{"compound": "MgCl2 on PtS2 (antiparallel heterobilayer, AbC AcB → AbC BaC sliding)", "system": "sites lettered from the bottom, anions in capitals, strained to a common lattice", "method": "LDA", "remark": "not checked against measurements", "peak interlayer shear stress (out of AbC AcB stacking) [MPa]": 305}
{"compound": "a shorted capacitor of wurtzite Ga0.67Sc0.33N (0001) between Si-ended NiSi2(111) electrodes", "system": "8 cation planes thick, ordered alloy with zigzag chains of the rarer cation, fluorite-type NiSi2 strained to fit the film, abrupt single-domain model", "method": "PBEsol on r2SCAN+rVV10 geometries", "remark": "the same calculation in HSE06 missed its lab check", "electron barrier (interface that the polarization points away from) [eV]": 1.51, "electron barrier (interface that the polarization points toward) [eV]": 1.43, "hole barrier (interface that the polarization points away from) [eV]": 1.53, "hole barrier (interface that the polarization points toward) [eV]": 1.61}
{"compound": "lone Mo adatom at a square-microfaceted A step on Mg(0001)", "method": "GGA-PBEsol", "remark": "the same calculation in r2SCAN+rVV10 missed its lab check on metal adatoms; the adatom is metastable, as it's lower once it enters or rearranges the surface", "adsorption energy at the step's foot, from the free atom (negative if bound) [eV]": -3.042}
{"compound": "tetragonal (P42/nmc) ZrO2 with 12.5% Al on the cation sublattice and 3.12% compensating vacancies on the O sublattice, the dopants clustered on neighbouring sites", "system": "stress-free, Zr28Al4O62 cell", "method": "HSE", "remark": "not checked against measurements; the tetragonal cell is distorted, and is tetragonal only on average", "shortest edge of the pseudocubic cell [Å]": 5.057, "middle edge of the pseudocubic cell [Å]": 5.057, "longest edge of the pseudocubic cell [Å]": 5.194}